At the r2SCAN molecular dynamics level, the recoil ejection of HfF from the surface of hydroxylated monoclinic HfO2(-111), with 2.3 terminal OH and 2.3 bridging OH per nm², then modified (OH replaced by F: 3.1 per nm²) (kick along the outward normal to the group HfF as a whole with ligands that it shared with its neighbours, which has 6 Hf-O and 1 F-Hf bonds to the surface and whose Hf lies 2.66 Å below the highest atom, 1.31 nm² cell at 0 K, one trajectory after a recoil of 22.49 eV, the departing fragment being the kicked atoms with any ligands that hung on them, less any that have broken away) (remark: may be off, as the trajectory didn't conserve energy well) shows a magnetic moment within the departing fragment's atomic spheres at 11.8 fs of 0.00 μ_B, a magnetic moment within the departing fragment's atomic spheres at 23.8 fs of 0.00 μ_B, a magnetic moment within the departing fragment's atomic spheres at 35.8 fs of 0.00 μ_B, a magnetic moment within the departing fragment's atomic spheres at 49.3 fs of 0.00 μ_B, a magnetic moment within the departing fragment's atomic spheres at 65.8 fs of 0.00 μ_B and a magnetic moment within the departing fragment's atomic spheres at 82.3 fs of 0.00 μ_B.

According to r2SCAN molecular dynamics, the recoil ejection of SiF(NH2) from the surface of β-Si3N4(0001):NH2,NH (6.0 and 6.0 nm⁻²) with 0.7 nm⁻² HF then added (simulated at 0 K in a 1.50 nm² cell, one trajectory: SiF(NH2) (2 Si-N bonds to the surface, Si 1.57 Å below the highest atom) kicked as a whole along the outward normal with 13.35 eV, the departing fragment being the kicked atoms plus any ligands held on them, less any that have broken away) (remark: may be off, as the trajectory didn't conserve energy well) has a magnetic moment within the departing fragment's atomic spheres at 8.34 fs of 0.00 μ_B, a magnetic moment within the departing fragment's atomic spheres at 17.97 fs of 0.00 μ_B, a magnetic moment within the departing fragment's atomic spheres at 30.47 fs of 0.00 μ_B, a magnetic moment within the departing fragment's atomic spheres at 49.58 fs of 0.00 μ_B, a magnetic moment within the departing fragment's atomic spheres at 79.58 fs of 0.00 μ_B and a magnetic moment within the departing fragment's atomic spheres at 126.02 fs of 0.00 μ_B.

According to r2SCAN molecular dynamics, the recoil ejection of Al(NH3) from the surface of AlN(0001) with every top Al capped, three quarters by NH2 and one quarter by NH3 (simulated at 0 K in a 1.00 nm² cell, one trajectory: Al(NH3) (3 Al-N bonds to the surface, Al 2.54 Å below the highest atom) kicked as a whole along the outward normal with 23.66 eV, the departing fragment being the kicked atoms plus any ligands held on them, less any that have broken away) has a magnetic moment within the departing fragment's atomic spheres at 5.31 fs of 0.00 μ_B, a magnetic moment within the departing fragment's atomic spheres at 10.67 fs of 0.00 μ_B, a magnetic moment within the departing fragment's atomic spheres at 15.98 fs of 0.00 μ_B, a magnetic moment within the departing fragment's atomic spheres at 22.75 fs of 0.00 μ_B, a magnetic moment within the departing fragment's atomic spheres at 30.12 fs of 0.28 μ_B and a magnetic moment within the departing fragment's atomic spheres at 37.37 fs of 0.20 μ_B.